We ran r²SCAN on an O vacancy with added 2 H near the interface of SiO2 on the polar faces of 4H-SiC (3.1 Å into the amorphous SiO2 from interface 1, the Si face, (0001), of 4H-SiC against SiO2) (remark: one site in one model; its depth differs with its charge; this method missed its lab check) and found that its Si-H bond length, charge state 0 is 1.455 angstrom, its harmonic-approximation Si-H stretch wavenumber ν̃ at q = 0 is 2369 cm^-1, its anharmonic Si-H stretch wavenumber, charge state 0 is 2305 cm^-1, its harmonic Si–deuterium stretch wavenumber, q = 0 is 1705 cm^-1 and its Si-D stretch frequency including anharmonicity, defect charge 0 is 1671 cm^-1.